DFT results

Within WC, Ti2TaVSi4 (Pmmm) (+1.5% uniaxial strain along [010], other dimensions held) is found to have an average DOS within approximately ±0.2 eV of the Fermi level of 0.536 states/eV per atom. Within r2SCAN meta-GGA, ThPt2Ge2 (P4/nmm) (+1% biaxial strain in the (001) plane) is found to have an average DOS within approximately ±0.2 eV of the Fermi level of 0.368 states/eV per atom and an avg. in-plane stress (+ = tension) of 1.634 GPa. Within RPBE, SiTa (I-4m2, No. 119) is found to have an average DOS within approximately ±0.2 eV of the Fermi level of 0.504 states/eV per atom and an average electron speed at the Fermi level of 6.390 10⁵ m/s. Within r2SCAN+rVV10, MoReS4 (P-6m2, No. 187) (at 1 GPa) is found to have an average DOS within approximately ±0.2 eV of the Fermi level of 0.523 states/eV per atom.